{"formula": "ScBe2CN", "sg": "P3m1, trigonal", "xc": "r2SCAN", "ΔE_f [eV/atom]": -0.96}
{"formula": "CaCo2O4", "sg": "Pmmn, orthorhombic", "xc": "a learned potential, quasi-harmonic to first order, on a structure that the potential relaxed and DFT didn't", "direction-averaged linear CTE at room temperature (MLIP) [10⁻⁶/K]": 6.1, "mean linear thermal expansion coefficient from 300 to 1000 K predicted by a machine-learning potential [10⁻⁶/K]": 7.8, "thermodynamic Grüneisen parameter at room temperature computed with a machine-learned interatomic potential": 1.07, "α_V K_T (300 K, ML potential) [MPa/K]": 2.92, "axial thermal expansivity along a at room temperature using a machine-learned force field [10⁻⁶/K]": 4.9, "linear thermal expansion coefficient along the b axis at room temperature from a machine-learned potential [10⁻⁶/K]": 8.3}